compound  space group  functional  remark  formation energy [eV atom⁻¹]
monoclinic NbNiPt  C2/c  RPA@r²SCAN  doubtful: it includes the strain energy of another functional's geometry  -0.51
rhombohedral TiSi3C4  R3m  r²SCAN  -  -0.29
trigonal ordered Ba0.5Ca0.5CuSi  P-3m1  HSE06  -  -0.29
tetragonal ScCoFeGe2  I-4m2  rMS-RPBEl  -  -0.48